Simulation summary

Compound; Symmetry; System; Method; Remark; Result
hexagonal CaPt6B2; P6/mmm; (10-11)-oriented surface, 7.2 Å thin film; r2SCAN; -; computed Eg 0.00 eV
Ti2Ir2SiGe; P-6m2; -; vdW-DF-cx; -; V/N 14.6 Å^3/atom
rock-salt CrN; Fm-3m; Hf substituting for Cr, 25% Hf; HSE06; not the ground state; "density of states N(E) averaged over approximately EF ± 0.4 eV 0.156 states/eV per atom; degree of spin polarisation around EF 11.42 %; total magnetization of the cell 8.726 Bohr magnetons; maximum atom-resolved spin moment 2.695 Bohr magnetons"
orthorhombic MoVS3Se; Pmm2; -; r2SCAN+D3(BJ); -; "unit-cell parameter a 3.202 Å; cell length b 12.20 Å; lattice constant c 5.556 Å"
rocksalt AmP; -; (001)-oriented surface, 16.8 Å thin film; LDA; -; work function Φ 3.87 eV
orthorhombic GaAl2As2Sb; Imm2; -; r2SCAN; -; "unit-cell parameter a 4.125 Å; cell length b 12.38 Å; lattice constant c 5.830 Å"
VMoMnFeAl; R3m; neutral Mn vacancy, 35-atom cell; PBEsol; -; density of states N(E) averaged over approximately EF ± 0.4 eV 0.702 states/eV per atom
hexagonal ZrTa4C3; P6_3/mmc; hafnium-for-zirconium substitution (HfZr), 16.7% Hf-doped; PBEsol; -; density of states N(E) averaged over approximately EF ± 0.4 eV 0.500 states/eV per atom
cubic Pd2AgSb; Fm-3m; (110)-oriented surface, 4.6 Å thin film; mBEEF; -; density of states N(E) averaged over approximately EF ± 0.2 eV 0.458 states/eV per atom
tetragonal AgCu7; P4/mmm; (110)-oriented surface, 7.4 Å thin film; HSE06; doubtful; work function Φ 4.20 eV
K3NaZn2Sn2; Pm; neutral Zn-on-Na antisite, 32-atom cell; HSE06; -; "computed max. energy gap near EF 0.362 eV; computed E_gap (HOMO-LUMO) 0.000 eV"
ZnBr2; I-42d; (110) surface, 6.1 Å film; HSE06; -; computed Eg 4.65 eV
YCuPb; -; (10-10)-oriented film, roughly 8 Å in thickness, outermost Cu sites occupied by Au; PBEsol; -; work function Φ 4.70 eV
rhombohedral Ta2CSb2; R-3m; -; HSE06+D3(BJ); doubtful: it includes the strain energy of another functional's geometry; ΔEf -0.38 eV/atom
cubic CaYAuGe; F-43m; (110)-oriented surface, 5.0 Å thin film; HSE06; -; computed Eg 0.68 eV
monoclinic Hf2Zr3S7Se3; Cm; -; r2SCAN+D3(BJ); -; computed minimum direct energy gap 1.077 eV